First-principles data

Task: estimate the DFT-PBEsol result for the neutral Cu vacancy (site 1 of 2) in AgCu₂BiF₈ [I-4, #82] (calculated in a cell of 24 atoms) (remark: doubtful: the cell isn't fully relaxed).
Answer: computed widest gap in the density of states around EF 3.104 eV and computed HOMO-LUMO gap 0.201 eV

Task: estimate the LAK result for Sb substituting for Se in CrSeI [P21/m] (1 in 8).
Answer: computed widest gap in the density of states around EF 0.418 eV and computed HOMO-LUMO gap 0.361 eV